First-principles data

At the r2SCAN level, trigonal InAl3As4 in P3m1 shows a computed band gap of 1.53 eV.

At the rVV10 level, the (110) surface of rock-salt SrS in Fm-3m (8.4 Å film) shows an ionization energy of 4.36 eV.